Q: What does r²SCAN+rVV10 give for the etch step Cl2(g) → Cl (held as an anion, near the surface but with no covalent bond to it) + Cl (on the site's own Si and its neighbour Si), with the surface's Si-Si (the named bond) parted (the first reaction of Cl2 near the Si-Si dimer bond of (*Ge)(*Si)(*SiCl)SiCl; Ge in place of one of the site's Si neighbours) on Si(100)-(2×1), with one Cl on each dimer atom (1.18 nm² cell) (remark: not checked against measurements)?
A: The adsorption energy of the unreacted molecule (negative = exothermic) is -0.18 eV and the ΔE_rxn (separated reactants → product) is -0.25 eV.

Task: estimate the ωB97M-V//r²SCAN+rVV10 result for the ligand transfer F* + In(CH3)3 → CH3* + InF(CH3)2, which hands CH3 to a top Si atom (originally bonded to 3 O and 1 F) on F-covered α-cristobalite SiO2(101), 4.9 F per nm² (simulation cell with a 1.63 nm² cross-section parallel to the surface) (remark: not checked against measurements).
Answer: adsorption energy of the unreacted molecule (negative = exothermic) -0.49 eV, reaction energy at infinite separation of both reactants and products 0.09 eV, reaction energy to the adsorbed products, referenced to the separated reactants, excluding desorption -0.67 eV and desorption energy of the gaseous reaction product 0.76 eV